DFT (PBEsol) predicts that a neutral Mg vacancy in wurtzite MgO (P63mc) (36-atom cell) has a net spin moment of the cell of 2 μB and a largest spin moment on one atom of 0.414 μB.